Simulation summary

| formula | space group | system | functional | remark | defect formation energy [eV] |
|---|---|---|---|---|---|
| NbW3S4Se4 | P3m1 | neutral Nb-on-W antisite (site 2 of 3), 36-atom cell, from the pure elements | PET-MAD-S 1.6 (machine-learned potential) | doubtful: it includes the strain energy of another functional's geometry | -0.99 |
| Mg2AsH | P4/mmm | neutral H interstitial, 32-atom cell, from the pure elements | DFT (PBE) | doubtful: it includes the strain energy of another functional's geometry | 1.99 |
| wurtzite boron phosphide | - | Va$_\text{B}^{0}$ defect, supercell of 36 atoms, under boron-rich conditions | SevenNet-0 (machine-learned potential) | - | 1.96 |
| ScInN2 | R-3m | neutral In-on-Sc antisite, 28-atom cell, from the pure elements | AM05 | doubtful: it includes the strain energy of another functional's geometry | 4.43 |